Computed values

DFT-r2SCAN run on Re2Pt [Pnma] finished: cell volume per atom = 14.7 Å³ per atom
DFT-r2SCAN run on TlAgF6 [P42/m] finished: E_form = -1.54 eV per atom
r2SCAN+U+rVV10 run on LiFe2Cl5 (lithium iron chloride) [No. 141] finished: net magnetic moment μ = 0.00 μ_B/atom
DFT-PBE run on α-AlNa3H6 finished: net magnetic moment μ = 0.00 μ_B/atom